Computed values

compound  symmetry  case  functional  remark  result
VCr3Si4  R3  +2.4% biaxial strain in the (0001) plane  PET-OMat-S (machine-learned potential)  -  strain energy 14.37 meV atom⁻¹; average of the two in-plane principal stresses (tension taken as positive) 7.411 GPa
Sn3Ge4Si3  Cm  +3% biaxial strain in the (11-20) plane, other dimensions held  GFN1-xTB (tight binding)  -  strain energy 19.82 meV atom⁻¹; average of the two in-plane principal stresses (tension taken as positive) 3.818 GPa
Co2Fe5MnNi2  P4/mmm  -2% axial strain in the [100] direction  MEAM (force field)  -  strain energy 0.824 meV atom⁻¹; axial stress under uniaxial loading (tensile positive) -1.165 GPa
wurtzite GeSi  P63mc  +3% (0001) biaxial strain  GFN1-xTB (tight binding)  -  strain energy 19.65 meV atom⁻¹; average of the two in-plane principal stresses (tension taken as positive) 4.251 GPa
Hg4Se5Zn  R3m  +0.5% (0001) biaxial strain  DFT-PBEsol  -  strain energy 0.332 meV atom⁻¹; average of the two in-plane principal stresses (tension taken as positive) 0.421 GPa
sinoite (N2OSi2)  -  +2% axial strain in the [100] direction  PET-OMat-S (machine-learned potential)  -  strain energy 4.082 meV atom⁻¹; axial stress under uniaxial loading (tensile positive) 5.478 GPa
AsFHg2  P-6m2  -0.75% (0001) biaxial strain  DFT-PBE  doubtful  strain energy 0.922 meV atom⁻¹
NaBa3N  P63/mmc  -3% biaxial strain in the (10-10) plane  PET-OMat-S (machine-learned potential)  -  strain energy 7.092 meV atom⁻¹; average of the two in-plane principal stresses (tension taken as positive) -0.943 GPa
Al2SSe  -  sheet, +2% equibiaxial in-plane strain  MACE-MPA-0 (machine-learned potential)  -  strain energy 6.773 meV atom⁻¹; avg. in-plane σ_2D (tension > 0) 1.707 N/m
Ge5Si9  R3m  +1% equibiaxial strain in (10-10), other strain components zero  DFT-PBEsol  -  strain energy 2.591 meV atom⁻¹; average of the two in-plane principal stresses (tension taken as positive) 1.982 GPa
CuP2  P21/c  +0.5% (010) biaxial strain  DFT-PBE  -  strain energy 0.235 meV atom⁻¹
B1 HNa  -  +1% (001) biaxial strain  DFT (LDA)  -  strain energy 0.605 meV atom⁻¹; average of the two in-plane principal stresses (tension taken as positive) 0.714 GPa